First-principles data

compound & symmetry & theory & formation energy [eV per atom] \\
\hline
Mg₂CrH₈ & I4̄2m & DFT-PBEsol & -0.2 \\
LiScSe₂ & P2/m & r²SCAN+rVV10 & -1.8 \\
BaCrO₃ & P4/mbm & r²SCAN+U & -2.5 \\
SrFe₂O₂S₂ & P3̄m1 & DFT (r2SCAN) & -1.5 \\
(H₃O)₂NaAl₃F₁₂ & R3̄m & r²SCAN+rVV10 & -2.8 \\
Nb₂Re & I4/mmm & DFT (r2SCAN) & -0.3 \\
Cu₂CdO₄ & C2/m & r²SCAN+rVV10 & -0.8 \\
Nb₂Rh & I4/mcm & DFT-PBE & -0.3 \\
Rb₂PdCr₉S₁₆ & P1 & DFT (r2SCAN) & -1.1 \\
ZnOs₂O₆ & P4₂/mnm & DFT (r2SCAN) & -1.2 \\
Tl₃CdCl₅ & I4/mcm & DFT-PBE & -1.1 \\
LiAg₂Ge & Fm3̄m & DFT-PBE & -0.2 \\
LiCo₆Ge₆ & P6/mmm & DFT-PBE & -0.3 \\
Na₅LiBi₂ & P6̄m2 & r²SCAN+rVV10 & -0.5 \\
Lu₂OsO₅ & C2/m & DFT (r2SCAN) & -2.8 \\
NaTlPb₂ & P4/mmm & DFT (r2SCAN) & -0.1 \\